First-principles data

When an O atom (bonded to Mo, and to Si and Co of the surface; one of 2 alike) of intact adsorbed MoO2Cl2 on Si-terminated bare CoSi₂(111) surface (outermost trilayer Si-Co-Si) (adsorbate coverage of 0.91 per nm²) is calculated with RPBE ΔSCF on r²SCAN+rVV10 geometries (remark: not checked against measurements; partly dissociated, with a bond stretched by over 18%), the chemical shift of the oxygen 1s binding energy relative to oxygen bonded to molybdenum in MoO₂Cl₂ vapour, corrected by adding the work function of the adsorbate-free surface is -2.82 eV.
When the reaction O-H* + SiH3Cl → O-SiH3* + HCl on methyl-functionalized amorphous SiO₂ (model of SiOCH) with 2.8 Si-CH₃/nm² and 1.4 OH/nm² (supercell area of 1.45 nm²) is calculated with HSE06-D3(BJ)//r²SCAN+rVV10 (remark: r2SCAN+rVV10 missed its lab check on barriers; one patch of a glass that a learned potential made; the slab may have a lower form), the activation barrier from the adsorbed state is 1.08 eV and the ΔE_TS (vs. separated reactants) is 0.53 eV.
When hydroxylated monoclinic HfO2(-111), with 2.3 terminal OH and 2.3 bridging OH per nm², after replacing 0.8 OH per nm² by Br (1.31 nm² cell) is calculated with r²SCAN+rVV10 (remark: from a provisional projection), the arithmetic mean of the Br-Hf ICOHP over added Br atoms bonded to 1 Hf is -3.10 eV and the mean BO(Br–Hf) by ICOBI, added Br bonded to 1 Hf is 0.53.
We ran transition-state theory on rev-vdW-DF2//r²SCAN+rVV10 on MoCl5 adsorbed on a full inhibitor layer of HCOOH (bound by HCOOH + NH2* → CHO2* + NH3; 4.3 per nm²) on amorphous Si3N4 with 4.3 NH2 and 4.3 NH per nm² (1.16 nm² cell) (remark: not checked against measurements; one patch of a glass that a learned potential made; the slab has a lower form; with estimated vibrations) and found that its Arrhenius E_a for molecular desorption at 400 °C is 0.92 eV, its lg(k_des/s⁻¹), molecular desorption, T = 250 °C is 8.8, its lg(k_des/s⁻¹), molecular desorption, T = 400 °C is 10.8 and its lg(k_des/s⁻¹), molecular desorption, T = 550 °C is 12.0.
We ran ωB97X-D3(BJ) on an intermediate of the gas-phase ligand exchange Cu(iPr-amd) + Al(CH3)3 → Cu(CH3) + Al(iPr-amd)(CH3)2 (singlet, with both the old and the new bonds; iPr-amd: N,N'-diisopropylacetamidinate) and found that its Cu-N bond length (bond that breaks during the reaction) is 1.90 angstrom, its copper-nitrogen bond order from Mayer analysis for the bond that the reaction breaks is 0.61, its Al-C bond length (bond that breaks during the reaction) is 2.42 angstrom, its aluminum-carbon bond order from Mayer analysis for the bond that the reaction breaks is 0.36, its copper–carbon distance for the bond that the reaction forms is 1.94 angstrom and its Mayer bond order of the Cu–C bond formed in the reaction is 0.82.
We ran B2GP-PLYP-D3(BJ)//ωB97X-D3(BJ) on dissociative electron attachment to gas-phase Sn(NH₂)₄ producing Sn(NH₂)₃⁻ and NH₂ (remark: not checked against measurements) and found that its thermochemical threshold E_th(0 K) is 1.09 eV.
When AlH₃ adsorbed on CoAl(110) exposing both Al and Co atoms is calculated with detailed balance with unit sticking on rev-vdW-DF2 (remark: this method missed its lab check on binding energies), the log10 k_des(200 °C) in s⁻¹ is -22.2, the log10 k_des(300 °C) in s⁻¹ is -15.6 and the log10 k_des(400 °C) in s⁻¹ is -11.0.
When N incorporated on the O sublattice next to H at an interstitial site in corundum (aluminium oxide) (in the q = 0 charge state) is calculated with r2SCAN, the ⟨q_Bader⟩ over 2 Al atoms at 1.9 Å from the defect centre is 2.50 e, the Al Bader charge (one atom, 2.0 Å from the defect center) is 2.50 e, the O Bader charge (one atom, 2.3 Å from the defect center) is -1.67 e, the Al Bader charge (one atom, 2.3 Å from the defect center) is 2.51 e, the O Bader charge (one atom, 2.4 Å from the defect center) is -1.67 e and the ⟨q_Bader⟩ over 2 O atoms at 2.5 Å from the defect centre is -1.67 e.
We ran RPBE + transition-state theory with r²SCAN vibrations on atomic Nb adsorbed on the Si-terminated surface of (101̄0)-oriented C40 NbSi₂ (terminating atoms displaced, lowest energy found at the periodicity of the truncated bulk) (remark: the same calculation in r2SCAN missed its lab check on pure metals' adatoms; its lowest form is Nb on Si's site plus Si adatom; a lower path may exist) and found that its log10 of the defect diffusivity perpendicular to [010] in cm²/s at 300 °C is -17.1, its log10 of the surface diffusion coefficient for mass transport times layer thickness, δD_s in cm³/s, at 100 °C across [010] for the stoichiometric crystal is -51.7, its log10 of the surface diffusion coefficient for mass transport times layer thickness, δD_s in cm³/s, at 300 °C across [010] for the stoichiometric crystal is -36.7 and its log10 of the surface diffusion coefficient for mass transport times layer thickness, δD_s in cm³/s, at 400 °C across [010] for the stoichiometric crystal is -32.6.
We ran transition-state theory on optB88-vdW//r²SCAN+rVV10 on MoCl5 adsorbed on a full inhibitor layer of acetylacetone (enol) (bound by Hacac → C5H7O2* + ½ H2; 2.5 per nm²) on Ru(0001) (clean surface) (surface cell area 1.57 nm², p = 10 Pa) (remark: not checked against measurements; it binds more strongly between the inhibitors; the adsorbed precursor is ionized, so this holds only at about one per cell; with estimated vibrations) and found that its log10 of the fractional coverage of physisorbed or chemisorbed intact molecules in equilibrium with the gas at 400 °C, not counting reactions is -0.6.
We ran r2SCAN on Al incorporated on the Ga sublattice next to H at an interstitial site in wurtzite gallium(III) nitride (space group #186) (charge +1, Cs symmetry, atom: the defect's H, with 1 N and 1 Ga as neighbours) and found that its maximum eigenvalue of the atom's 3×3 on-site Hessian block (all other atoms frozen) is 44.1 eV/Å², its intermediate principal value of the onsite force-constant tensor Φ_ii (all other atoms clamped) is 1.22 eV/Å², its self-force constant along the softest principal axis with the rest of the lattice frozen is 1.09 eV/Å² and its H − D isotopic difference in harmonic zero-point vibrational energy (ZPVE) is 80 meV.
When the ionizing collision of an electron with a free NClBr molecule producing NBr + Cl⁺ + 2e is calculated with CCSD(T)//ωB97X-D3(BJ) (remark: not checked against measurements), the thermochemical threshold E_th(0 K) is 14.90 eV.
When CHCHN adsorbed on NiAl(110) exposing both Al and Ni atoms is calculated with RPBE//rev-vdW-DF2 (remark: the same calculation in rev-vdW-DF2 missed its lab check), the reaction energy to form it from the gases CH₄, NH₃ and H₂ is 3.95 eV.
We ran ωB97M-V/C-PCM//B3LYP-D4 with no outer waters and a literature proton hydration energy on the aqueous equilibrium [CdCl3(H2O)3]⁻ ⇌ [CdCl3(OH)]²⁻ + 2 H2O + H⁺ (remark: the same calculation in ωB97M-V/SMD missed its lab check) and found that its ionisation constant pKa at 25 °C is 10.9.
When Co incorporated on the Al sublattice in cubic aluminum arsenide (overall spin moment 2 μB when the defect charge is 0, 3 μB when it is -1) is calculated with DD-r²SCAN + one-dimensional multiphonon theory with HSE06 coupling (remark: the carrier changes its orbital on the way; from an extrapolated curve; near or past the s-wave limit, so it only shows fast capture; such values missed their lab check badly, and real capture can be far faster), the hole-capture cross section of the -1 charge state at 300 K, direct multiphonon process is 1.1e-14 cm².
We ran HSE06 on an As dangling-bond centre with one As, one Ga and one In neighbour near the interface of Al₂O₃ and As-terminated In₀.₅Ga₀.₅As(001) (1.3 Å into the In0.5Ga0.5As from interface 1, the upper As-terminated (001) face of In0.5Ga0.5As against Al2O3, total charge 0, reaction: As• + HF → As-F + H) (remark: one path at one site in one model; the dangling bond's spin starts on another atom; the released atom ends up bonded, not free; an end point may not be fully relaxed; may include a change elsewhere in the stack; more than one step, with one saddle converged; the path dips below its start; not checked against measurements) and found that its energy barrier from the initial state to the transition state is 1.40 eV.